Crystal, Space group, System, Functional, Remark, Surface energy per unit area [J/m²]
cubic dicesium uranium hexabromide (Cs2UBr6), No. 225, "(111) slab, 19.1 Å thick", DFT (r2SCAN), doubtful: it includes the strain energy of another functional's geometry, 0.1
tetragonal Zn4STe3 (100) surface, No. 121, 8.8 Å thick, PET-MAD-S 1.6 (machine-learned potential), -, 0.8